Simulation summary

Compound  Space group  Case  Functional  Remark  Result
gas-phase reaction WF5(OEt) → WF5 + OEt  -  -  PBE0-D3(BJ)  not checked against measurements  BDE at 298 K 367.8 kJ/mol; entropy of reaction, ΔS_rxn (T = 298 K, P = 1 bar) 201 J/(mol K)
As on Ga's site near the interface of Al2O3 on As-terminated In0.5Ga0.5As(001)  -  2.2 Å into the In0.5Ga0.5As from interface 2, the lower As-terminated (001) face of In0.5Ga0.5As against Al2O3, at a site bonded to 4 As, Fermi level at the VBM of In0.5Ga0.5As, against grey As and α-Ga  DFT (r2SCAN)  one site in one model; not checked against measurements  E_f (q = +1) 1.29 eV; E_f (q = 0) 1.39 eV
an O vacancy with added F near the interface of amorphous HfO2 on amorphous In3GaZn2O8  -  0.1 Å into the amorphous HfO2 from interface 1  DFT (r2SCAN)  one site in one model; a lower structure may be missing; not checked against measurements  ΔE_pass relative to F₂ molecules, EF at mid-gap of a-In₃GaZn₂O₈ (negative = exothermic) -3.13 eV; defect passivation energy using HF precursor, 1/2 H₂ released, mid-gap Fermi level of amorphous In₃GaZn₂O₈ (negative = energy released) -0.32 eV
hydroxylated m-HfO₂(1̄11) with 2.3 terminal and 2.3 bridging OH groups per nm²  -  reaction O-H* + HfCp2Cl2 → O-Hf(C5H5)2Cl* + HCl (first ligand exchange), in-plane supercell area 1.31 nm²  r2SCAN+rVV10  this method missed its lab check on barriers; a higher saddle may lie on the way; a lower path may exist; no saddle was found; the reference surface relaxed to a lower form; the surface rearranged as it relaxed  activation barrier relative to the start of the reaction pathway 1.70 eV
gas-phase ion-pair formation e⁻ + SnMeEt → SnMe⁺ + C2H5⁻ + e⁻  -  -  r2SCAN-D4//ωB97X-D3(BJ)  not checked against measurements  thermochemical threshold Eth(0 K) 9.25 eV
neutral Br atom interacting with a neutral Xe atom in vacuum  -  for the lowest-energy unrestricted determinant found  scalar-relativistic r2SCAN  -  net number of unpaired electrons at 1.3 Å 1; net number of unpaired electrons at 1.4 Å 1; net number of unpaired electrons at 1.5 Å 1; net number of unpaired electrons at 1.6 Å 1; net number of unpaired electrons at 1.8 Å 1; net number of unpaired electrons at 2 Å 1
a-InZnO (In:Zn = 1:1)  -  O atom (bonded to 3 In and 1 Zn; 3.69 Å from the defect) at interstitial H (charge -1; as a hydroxyl; nearest metals Zn at 2.4 Å, Zn at 2.6 Å, Zn at 2.7 Å, Zn at 2.7 Å and Zn at 2.9 Å)  DFT (r2SCAN)  not checked against measurements; a learned potential made the glass; it may ionize in a larger cell; metals trap two of the electrons, and in HSE06 such forms are almost never as stable as charge +1; includes a lasting rearrangement of the glass; without the cell's charged background, about 0.2 eV higher per unit of positive charge; with the core hole its sign may differ  initial-state chemical shift of the O 1s binding energy from its mean in the defect-free film -0.18 eV; ΔEB(O 1s, initial state) with respect to the same site in the defect-free cell -0.07 eV
Ni₂LuGe₂  I4/mmm, no. 139  geometry optimized at the r²SCAN level  r2SCAN + spin-orbit coupling + Boltzmann transport with a constant mean free path  not checked against measurements  orbital contribution to the transverse MR ratio (3-axis avg., B·λ = 100 T·nm) 0.84 %; orbital contribution to the transverse MR ratio (3-axis avg., B·λ = 1000 T·nm) 21 %; three-axis-averaged longitudinal orbital magnetoresistance at Bλ = 100 T·nm 0.39 %; three-axis-averaged longitudinal orbital magnetoresistance at Bλ = 1000 T·nm 10 %
anyuiite (Pb₂Au)  -  geometry optimized at the r²SCAN level  DFT (r2SCAN)  -  ballistic-limit conductance per cross-sectional area, current crossing the (001) plane 0.466 ×10¹⁵ S/m²; ballistic-limit conductance per cross-sectional area, current crossing the (100) plane 0.502 ×10¹⁵ S/m²; ballistic-limit conductance per cross-sectional area, current crossing the (110) plane 0.523 ×10¹⁵ S/m²; ballistic-limit conductance per cross-sectional area, current crossing the (101) plane 0.479 ×10¹⁵ S/m²; ballistic-limit conductance per cross-sectional area, current crossing the (111) plane 0.497 ×10¹⁵ S/m²
amorphous SiO₂ with 4.1 OH groups/nm²  -  C atom (in a molecule with no bond to the surface; bonded to 3 H and C) of intact adsorbed butanal, surface coverage 0.69 nm⁻²  r2SCAN on r2SCAN+rVV10 geometries  one small patch, and a learned potential made the glass; the surface is metastable, as it has a lower form; at best metastable, as a reacted form is lower  ground-state Bader charge of C -0.01 e; Bader charge on core-ionised C, counting the hole's positive charge -1.11 e; increase in the adsorbate's Bader electron population with the core hole (an overestimate of the charge transfer) 0.06
hafnon (HfSiO₄)  -  Hf-site vacancy, total spin moment of 2 μB in the +2 charge state and 1 μB in the +1 charge state, with a metastable structure in the +1 charge state  DD-r2SCAN  such values missed their lab check  energy released on relaxing charge state +2 from the equilibrium geometry of charge state +1 to its own 1.49 eV; Huang-Rhys parameter for charge state +2, from the relaxed geometry of charge state +1 36; ħω_eff, charge state q = +2, along the +2/+1 configuration coordinate 36 meV; energy released on relaxing charge state +1 from the equilibrium geometry of charge state +2 to its own 1.58 eV; Huang-Rhys parameter for charge state +1, from the relaxed geometry of charge state +2 33; ħω_eff, charge state q = +1, along the +2/+1 configuration coordinate 43 meV
F⁻-induced Si–N bond scission in Si(NH₂)₂F-NHSiH₃ (a cluster representing silicon nitride) in water  -  3 additional explicit water molecules, 1 M etchant, associative mechanism  ωB97M-V/SMD//B3LYP-D4  this method missed its lab check  electronic energy ΔE of the prereaction complex referenced to the free reactants -44.8 kJ/mol; relative electronic energy of TS1 (Si–O formation and H transfer, separated reactants set to zero) 0.3 kJ/mol; electronic energy of adduct IM1 with respect to the separated reactants -25.3 kJ/mol; relative electronic energy of TS2 (2 H transfers, separated reactants as zero) -4.3 kJ/mol; electronic energy of the second intermediate (adduct) relative to the isolated reactants -91.9 kJ/mol; electronic energy of transition state 3, where the silicon–fluorine bond forms, relative to infinitely separated reactants -21.8 kJ/mol
water-solvated [In(NO₃)₃(H₂O)₃] complex  -  octahedral, singlet, ligand bound by 3 O; ligand, in any protonation state: nitrate  B3LYP-D4/C-PCM with no outer waters  -  length of the O–H bond to the most positive H atom 0.974 Å; vibrational ZPE 323.2 kJ/mol; co-ordination number of the indium centre 6
TaRuP  Pnma  r2SCAN structure, axes b < a < c  LAK + Boltzmann transport with a constant mean free path  the same calculation in r2SCAN missed its lab check; a component's sign depends on the scattering that is assumed; so anisotropic that a polycrystal's value can lie far from the mean  initial slope dρ_H/dB of the ordinary Hall resistivity for B ∥ a at 295 K (negative if electron-like) 9.04 ×10⁻¹⁰ m³/C; initial slope dρ_H/dB of the ordinary Hall resistivity for B ∥ b at 295 K (negative if electron-like) -2.29 ×10⁻¹⁰ m³/C; ordinary part of the weak-field Hall coefficient at 295 K for H//c (RH < 0 if electron-like) -9.77 ×10⁻¹⁰ m³/C; direction-averaged initial slope dρ_H/dB of the ordinary Hall resistivity at 295 K (negative if electron-like) -1.00 ×10⁻¹⁰ m³/C
pristine (010) facet of β-phase Ga₂O₃  -  O atom (in ClMoO2; bonded to Mo) of the adsorbed product of the step MoO2Cl2 → MoO2Cl* + Cl*, surface coverage 0.73 nm⁻²  HSE06 ΔSCF on r2SCAN+rVV10 geometries  its lab check passed, but had no case like this; the surface is metastable, as it has a lower form; the product may have lower forms; less sure, as electrons probably drifted into a level that the hole pulls down  O 1s BE (vs. E_vac of the adsorbate-free surface, one-point calibration to experiment) 537.54 eV; O 1s binding energy shift relative to the substrate peak 1.25 eV
amorphous Al₂O₃ (7.2 OH/nm²) after the reaction O-H* + Ru(PhEt)(Et-chd) → O-Ru(PhEt)(Et-chd·H)*  -  reaction Ru(PhEt)(Et-chd·H)* + H2 → RuH(PhEt)(Et-chd·H)* + H* (with that H on an atom that held the fragment), lateral cell area 1.11 nm², under 10 Pa of gas  transition-state theory on rev-vdW-DF2//r2SCAN+rVV10  not checked against measurements; a by-product's leaving isn't counted; a lower path may exist; a product has no bond to the surface, and might desorb; one patch of a glass that a learned potential made; other bonds change too; the adsorbed and transition states count from slightly different forms of the surface; the product can fall back, so it assumes a further step that takes 1 s; the reference surface relaxed to a lower form; the slab has a lower form; the surface rearranged as it relaxed; with estimated vibrations  log10 of net reaction events per site per second at 150 °C, disregarding competing reactions -6.1; log10 of net reaction events per site per second at 250 °C, disregarding competing reactions -4.2; log10 of net reaction events per site per second at 350 °C, disregarding competing reactions -2.9; log10 of net reaction events per site per second at 450 °C, disregarding competing reactions -2.7